{"formula": "TiV₂N", "sg": "P4/nmm", "case": "neutral Va_N defect, in the nitrogen-rich limit", "xc": "r2SCAN", "energy of formation [eV]": 3.89}
{"formula": "Cu₂HgSnTeS₃", "sg": "Cm", "case": "neutral V_Cu defect, in the copper-rich limit", "xc": "r2SCAN", "energy of formation [eV]": 0.52}